Computed values

MS-B86bl gives the (110) surface of MnAgAl2 (P4/mmm) (5.9 Å film) (remark: doubtful: it includes the strain energy of another functional's geometry) a surface energy of 1.4 J m-2.
DFT (LDA) gives Ti3Zn2Ga (P4/mmm) a theoretical bandgap energy of 0.0 eV.
mTASK predicts that a (11-20)-oriented surface of ordered MgS0.5Te0.5 (R3m) (film 12.8 angstroms in thickness) has a valence band maximum below the vacuum level of 5.9 eV.
DFT-HSE06 predicts that TiCo6Al5 (Cmmm) has a D(E) averaged from about 0.4 eV below to about 0.4 eV above EF of 0.412 states/eV per atom.
SOGGA predicts that N substituting for S (site 2 of 3) in Ag2GeSbS4 (Pmn21) (1 in 16) (remark: doubtful: it includes the strain energy of another functional's geometry) has a substitution energy of 1.3 eV.
DFT-PBEsol predicts that Li2SrAsH (Cmcm) has a mean atomic volume of 17 Å³ per atom.
HISS predicts that Cs2SnBr4I2 (I4/mmm) (remark: doubtful) has a hole eff. mass (directional harmonic avg.) of 1.087 m0.
DFT (LDA) predicts that ordered Ta0.5Nb0.5W (F-43m) has a compression modulus of 269 GPa.
DFT-PBEsol gives a (100)-oriented surface of Mg2ZnO3 (Cmc21) (film 9.8 angstroms in thickness) a valence band maximum below the vacuum level of 5.5 eV.
DFT-PBEsol gives a (11-20)-oriented surface of MoRu7 (P-6m2) (film 6.8 angstroms in thickness) a surface energy of 3.6 J m-2.
rMS-RPBEl gives a (110)-oriented surface of B1 uranium antimonide (film 8.6 angstroms in thickness) a net magnetization of 1.4 Bohr magnetons per atom.
r²SCAN+SOC predicts that a (110)-oriented surface of Ag2Cu3Al8 (Cmmm) (film 20.5 angstroms in thickness) has a surface energy of 1.1 J m-2.